| Compound | Case | Functional | Remark | Peak restoring force F_max on H2O [eV/Å] | Δz of H2O at F_max [Å] | Emission angle θ with respect to the surface normal as the H2O comes clear [deg] | E_∥ of H2O as it clears the surface [eV] | Kinetic energy of H2O in its center-of-mass frame as it clears the surface [eV] | Slab KE as the H2O fragment clears the surface [eV] |
|---|---|---|---|---|---|---|---|---|---|
| reconstructed amorphous SiO2 with free OH after addition of HCl at 2.8 per nm² | recoil ejection of H2O from the surface, H2O with no covalent bonds to the surface and its O 0.83 Å below the highest atom, kicked as a whole along the outward normal with 1.018 eV, 1.45 nm² cell, 0 K, single trajectory | r2SCAN molecular dynamics | may be off, as the trajectory didn't conserve energy well; a learned potential made the glass | 0.38 | 0.29 | 29 | 0.09 | 0.01 | 0.04 |